Calculated properties

formula  space group  system  theory  remark  calculated band gap with spin-orbit coupling [eV]
SnGe₂O₆  P3̄1m  temperature: 300, carriers: electrons, doping: 19  r2SCAN's bands with HSE06's correction to the gap (with spin-orbit coupling)  -  3.54
Sm₂O₂S (samarium oxysulfide)  P3̄m1  -  r2SCAN's bands with HSE06's correction to the gap (with spin-orbit coupling)  4f levels left out  3.89